1. V2W3Bi (space group I4/mmm, #139): r²SCAN magnetic moment 0.22 Bohr magnetons per atom
2. NiBe3 (space group Fm-3m, #225), (210) surface, treated as non-magnetic: r²SCAN surface energy 2.45 J/m²
3. CuHg2AlSe4 (space group I-4): r2SCAN+rVV10 G 20 GPa, elastic modulus (E) 54 GPa
4. Ca2ThF6 (space group P63/mmc, #194), (21-30) surface: r2SCAN+rVV10 work function Φ 2.19 eV
5. ScFeRh2 (space group Fm-3m, #225): r²SCAN largest local moment 3.53 μ_B, magnetization 0.90 T, absolute value of the spin polarization at EF 57 %, energy advantage of parallel spin alignment over the best alternative arrangement 123 meV per magnetic atom
6. UO2(SO4) (space group P-1, #2): HSE06 calculated Eg 4.22 eV
7. Tl2TiO3 (space group Cmcm): r2SCANh calculated Eg 2.81 eV
8. CaAl3BO7 (space group P-1, #2): HSE06 cell volume per atom 11.4 Å3/atom
9. Ba24Rh(BO3)8P7 (space group P-3m1, #164), (01-12) surface: r²SCAN surface energy 0.70 J/m²
10. Ti3Au2B4 (space group P-3m1, #164): r²SCAN minimum plasma energy ħω_p over all directions 2.46 eV, maximum plasma frequency over all directions 2.96 eV, ħω_p,a 2.96 eV, ωp,b 2.96 eV, plasma frequency ωp along c 2.46 eV, root mean square Fermi velocity 3.19 10⁵ m/s
11. WGeSi (space group I4mm, #107), (001) surface: the study of adsorption in HSE06+D4 (starting from r2SCAN's structures) H* adsorption energy ΔE_ads (hybrid DFT, HSE06+D4) -0.79 eV, Cl* adsorption energy ΔE_ads (hybrid DFT, HSE06+D4) -1.64 eV, E_ads(H) − E_ads(Cl) (HSE06+D4) 0.85 eV
12. Li19Zr9CN17 (space group Cm, #8): r²SCAN calculated Eg 1.79 eV